First-principles data

crystal	symmetry	theory	elastic constant C44 [GPa]	Poisson's ratio (Hill average)	longitudinal speed of sound in a polycrystal [km/s]	transverse speed of sound in a polycrystal [km/s]	elastic Debye temperature [K]
Pt3CuAl2	P3m1	PET-OMat-S (machine-learned potential)	15.02	0.429	3.794	1.335	183.3